We ran DD-r2SCAN on an Ag-for-Ga substitution in CuAu-type In0.5Ga0.5As (spin-polarized, total moment 0 μB at charge state 0 and 1 μB at charge state -1) (remark: the spin is unsure; such values missed their lab check) and found that its vertical luminescence energy for conduction-band electron capture, initial defect charge 0 is 0.43 eV, its vertical optical transition energy for electron ionization at q = -1 is 0.52 eV, its vertical luminescence energy for valence-band hole capture, initial defect charge -1 is 0.13 eV and its vertical valence-band-to-defect transition energy, initial charge 0 is 0.22 eV.
We ran r2SCAN with semicore states on an O atom (bonded to 2 Ga and 1 Zn at 1.79 to 2.20 Å) in amorphous oxide of Ga and Zn in the atomic ratio 5:1 (quenched structure 3, no defects) (remark: such values missed their lab check; a learned potential made the glass) and found that its ¹⁷O quadrupolar coupling constant C_Q is -5.15 MHz.
When the reaction TiCpCl3* → TiCpCl2* + Cl* on Al-terminated Al3Ti(110) precovered with 7.1 CH3 per nm² (in-plane cell area 1.4 nm²) is calculated with optB88-vdW//rev-vdW-DF2 (remark: the same calculation in rev-vdW-DF2 missed its lab check on clean surfaces' barriers; an adsorbed state may be short-lived; the layer has a lower arrangement that the search missed; the saddle has no imaginary mode on a rigid slab; the program warned about an electronic state; the search may have missed a lower arrangement of the layer; the layer is metastable), the activation barrier relative to the adsorbed reactant is 1.00 eV.
When P trapped at a vacancy of Co in CoSi2 (space group Fm-3m, no. 225) (P adjacent to 8 Si) is calculated with DFT-r2SCAN, the d_min(P-Si) is 2.46 angstrom and the off-center displacement of P from the vacancy at the nearest ideal Co site is 0.00 angstrom.
When the 6-cation-layer free-standing (10-10) slab of hexagonal wurtzite ZnO (P63mc) (dopants in the surface cation layer: 1 Be for Zn in a bare 2×1 cell of 34 Å²) is calculated with one-shot HSE06 on r2SCAN+rVV10 orbitals and geometries (remark: not checked against measurements; the k-mesh can miss a band edge), the ionization energy of the surface near the dopants is 6.88 eV, the IP (far surface) is 7.01 eV, the electron affinity χ on the dopant side is 4.41 eV, the depth of the conduction band minimum below the vacuum level of the far face is 4.53 eV and the computed bandgap energy (counting any surface states) is 2.47 eV.
When missing oxygen atom in amorphous In-Ga-Zn oxide with In, Ga and Zn in the atomic ratio 1:2:1 (171-atom supercell, sample 3) is calculated with HISS (remark: a learned potential made the glass; not checked against measurements; corrected for the glass's own relaxation), the Em (long-range, from the deepest site), q = +2 is 1.45 eV.
When a C-for-Si substitution next to a C-for-Si substitution in beta-Si3N4 (net spin moment: 1 μB for charge +1, 0 μB for charge 0, metastable defect configuration for charge +1) is calculated with HISS (remark: the pair isn't bound at some charges; such barriers missed their lab check, and real ones can be far lower), the classical activation energy for hole capture at charge 0, from the CC diagram is 0.02 eV and the non-radiative hole-capture barrier by Marcus theory, starting from charge state 0 is 0.02 eV.
When aqueous-phase scission of the molybdenum–oxygen bond in MoO2(OH)-OMoO2OH (a molecular model for MoO3) by the Cl⁻ ion (alternative path (not the lowest found) with the incoming ligand adding to the metal first, 3 extra explicit waters, 1 M etchant) is calculated with PBE0-D3(BJ)/SMD//B3LYP-D4 (remark: this method missed its lab check; the metal has fewer neighbors than in many solids, so may react far more easily than its film; the metal may hold too few waters; ωB97M-V's barriers on metals are below measured ones; forms with a further bridge, which can be much lower, were left out), the free energy of activation ΔG_act (25 °C, max. rise from reactants or any prior minimum) is 36.5 kJ mol⁻¹.
When the bond-cleaving attack of HF, accompanied by H3PO4, on the Si–N bond of the Si3N4 cluster model Si(NHSiH3)2(NH2)-NH2 in water (extra explicit H2O: 3, etchant: 1 mol/L, preassociated, mechanism: associative) is calculated with ωB97M-V/SMD//B3LYP-D4 (remark: this method missed its lab check), the ΔG(separated reactants → reactant complex) at 25 °C is -2.6 kJ mol⁻¹, the free energy of the Si–F bond-forming transition state TS1 relative to the isolated reactants at 25 °C is 6.8 kJ mol⁻¹, the Gibbs free energy change for forming the intermediate adduct from the separated reactants at 25 °C is -75.7 kJ mol⁻¹, the Gibbs free energy of TS2 (Si–N bond cleavage) relative to the separated reactants at 25 °C is -38.4 kJ mol⁻¹ and the Gibbs energy ΔG of the post-reactive complex relative to the reactants at infinite separation (25 °C) is -85.8 kJ mol⁻¹.
When an O atom (bonded to 3 In; 3.23 Å from the defect) at interstitial H (charge +1; as a hydroxyl; nearest metals Ga at 2.4 Å, Zn at 2.7 Å, In at 2.7 Å, Ga at 2.8 Å and In at 3.2 Å) in amorphous In-Ga-Zn oxide (In:Ga:Zn = 3:2:1) is calculated with DFT-r2SCAN (remark: not checked against measurements; a learned potential made the glass; without the cell's charged background, about 0.2 eV higher per unit of positive charge; with the core hole its sign may differ), the O 1s BE shift (initial state only) vs. mean O BE of the defect-free film is -0.17 eV and the change in the atom's initial-state O 1s binding energy on introducing the defect is -0.05 eV.
We ran DFT-HSE06 on an O vacancy defect next to a H interstitial defect in quartz (SiO2) (space group P3221, no. 154) (spin-polarized, total moment 0 μB at charge state +1 and 1 μB at charge state 0) (remark: one charge is never the lowest (negative U); other motions may carry the capture; one vibration describes it poorly; from an extrapolated curve; such barriers missed their lab check, and real ones can be far lower) and found that its non-radiative hole-capture barrier by Marcus theory, starting from charge state 0 is 0.33 eV.
When a Zn atom (neighbours O at 1.89, 2.04 and 2.06 Å; H at 1.66 Å; nearest metal Zn at 2.68 Å; 1.66 Å from the defect) at an O vacancy holding one H (charge +1; as H on metal; the missing O was bonded to 4 Zn; nearest metals Zn at 2.0 Å, Zn at 2.0 Å, Zn at 2.9 Å, Zn at 2.9 Å and Zn at 3.3 Å) in amorphous 1:3:6 indium-gallium-zinc oxide is calculated with r2SCAN ΔSCF (remark: not checked against measurements; a learned potential made the glass; without the cell's charged background, about 0.2 eV higher per unit of positive charge), the Zn 2p BE shift vs. mean Zn BE of the defect-free film is 0.70 eV.
When one He atom in glassy GeSe2 is calculated with rev-vdW-DF2 on r2SCAN+rVV10 geometries (remark: not checked against measurements; a learned potential made the glass), the solution energy at the most stable site (relative to the free gas, negative if bound, median of 5 cells) is -0.03 eV.
We ran r2SCAN+rVV10//rev-vdW-DF2 on the reaction Mo(CH3NCH2)(N(CH3)2)* → Mo(N(CH3)2)* + CH3NCH2* on Si-terminated Mo3Si(110) precovered with 14.8 Si per nm² (1.35 nm² cell) (remark: the same calculation in rev-vdW-DF2 missed its lab check on clean surfaces' barriers; the layer has a lower arrangement that the search missed; the saddle has no imaginary mode on a rigid slab) and found that its coverage-induced shift of the transition-state energy from its clean-surface value, both relative to the gas phase is -0.37 eV.
We ran DFT-PBEsol on Ti diffusing interstitially in hafnon (HfSiO4) (path: the lowest for long-range travel along one line, charge +4) (remark: depends on the cell's size; a rival form or path lies close; not checked against measurements) and found that its ΔP_min, lowest principal value of the transition-state elastic dipole tensor less the orientational average of the ground-state one (P > 0 for expansion) is -4.6 eV, its intermediate principal component of the activation elastic dipole, saddle point minus orientation-averaged ground state (positive if it expands the crystal) is -4.0 eV and its largest eigenvalue of ΔPij = Pij(saddle) − ⟨Pij(ground state)⟩ averaged over orientations (positive for lattice expansion) is 8.6 eV.
When an ordered monolayer of the amine C4H11N (R-NH2 → RNH2*, R = butyl) on adsorbate-free Ti(0001) surface is calculated with r2SCAN+rVV10 on rev-vdW-DF2 geometries (remark: not checked against measurements; r2SCAN+rVV10's magnetism here may be an artefact; a small difference, which magnifies errors; at one density or more, without spin, though the layer may be magnetic), the reaction energy per additional molecule as coverage goes from 3.85 to 4.49 nm⁻² (negative if favourable) is -1.1 eV and the reaction energy per additional molecule as coverage goes from 4.49 to 5.39 nm⁻² (negative if favourable) is -0.7 eV.
We ran optB88-vdW//rev-vdW-DF2 on SiH3CH3* dissociation into SiH2CH3* and H* on the Si-terminated (112) surface of tetragonal WSi2 with 16.9 preadsorbed F atoms per nm² (in-plane cell area 1.24 nm²) (remark: the same calculation in rev-vdW-DF2 missed its lab check on clean surfaces' barriers; the layer has a lower arrangement that the search missed; the surface itself rearranges; counts from the reactant's rearranged layer; the top may be too high, as its layer is in a higher form than the reactant's; may include a further rebuilding of the surface) and found that its transition-state energy referenced to the vapour-phase reactant is 1.42 eV.
When Na migration by the vacancy mechanism in TaB2 (space group P6/mmm) (on Ta's site, paired with a vacancy of Ta) is calculated with optB86b-vdW on r2SCAN geometries (remark: not checked against measurements; a structure wasn't relaxed in its final electronic state), the Eb(solute–vacancy), with Eb > 0 for attraction is -0.01 eV.
We ran HSE06 on r2SCAN geometries on a Zn atom (with a share of the trapped electrons; neighbours O at 2.01, 2.03 and 2.04 Å; nearest metal Zn at 2.66 Å; 1.55 Å from the defect) at an O vacancy (charge 0; the missing O was bonded to 2 In and 2 Zn; nearest metals Zn at 1.6 Å, Zn at 1.7 Å, In at 2.0 Å, In at 2.3 Å and Ga at 3.3 Å) in amorphous 5:1:3 indium-gallium-zinc oxide (remark: such values missed their lab check; a learned potential made the glass; the structure isn't a minimum in HSE06; the sign means little, as η is near 1) and found that its ⁶⁷Zn quadrupolar coupling constant C_Q is -11.4 MHz and its quadrupolar asymmetry is 0.82.
When an O atom (bonded to 2 In and 1 Ga; 3.19 Å from the defect) at an O vacancy (charge 0; the missing O was bonded to 3 In and 1 Ga; nearest metals In at 1.7 Å, Ga at 2.1 Å, In at 2.3 Å, In at 2.4 Å and Ga at 3.0 Å) in amorphous oxide of In and Ga in the atomic ratio 1:2 is calculated with DFT-r2SCAN (remark: such values missed their lab check; a learned potential made the glass), the ¹⁷O quadrupolar coupling constant C_Q is 4.45 MHz and the quadrupolar asymmetry is 0.34.
We ran rev-vdW-DF2 on an ordered monolayer of the sulfonic acid C10H5F17O3S (R-SO3H → RSO3* + H*, R = 1H,1H,2H,2H-perfluorodecyl, H* on a surface anion) on bare rutile TiO2(110) (2.09 molecules per square nanometre, with 2 in the computational cell) (remark: sensitive to the slab's thickness) and found that its total number of gauche linkages in the tails is 0 per cell, its avg. no. of bonds to substrate is 2 per molecule and its average O(molecule)–Ti(surface) bond distance is 2.12 angstrom.
When the gas-phase ligand exchange SiH2I2 + SiCl(CH3)3 → SiH2ClI + SiI(CH3)3 is calculated with ωB97X-D3(BJ), the r_Si–Cl (new bond in product 1) is 2.04 angstrom, the Si–Cl Mayer bond order in the first product (new bond) is 1.18, the q_Hirshfeld(Si) in product 1 is 0.30 e, the interatomic distance R(Si-I) of the newly created bond in the second product is 2.45 angstrom, the Mayer bond order of the new Si-I bond in the second product is 1.06 and the Hirshfeld charge of the silicon atom in the second product is 0.35 e.
When the reaction Hf(N(CH3)2)2Cp(NH)* → Hf(N(CH3)2)Cp(NH)* + N(CH3)2* on Hf/N-terminated HfN(100) is calculated with optB88-vdW//rev-vdW-DF2 (remark: this method puts whole depositions too far uphill), the reaction energy with each species adsorbed separately is -0.15 eV.
When the reaction Ru(hfac)2(CO)2* → Ru(CF3C(O)CC(CF3)O)(hfac)(CO)2* + H* on Ru(0001) precovered with 5.0 H per nm² (1.59 nm² cell, hfac: hexafluoroacetylacetonate) is calculated with rev-vdW-DF2 (remark: the search may have missed a lower arrangement of the layer), the C-H separation at the saddle point for the dissociating bond is 1.71 angstrom, the transition-state imaginary-mode wavenumber with immobile slab atoms, sign dropped is 902 cm^-1, the Bader charge on the adsorbate in the transition state (net) is -1.95 e and the ZPE correction to Ea,fwd is -0.18 eV.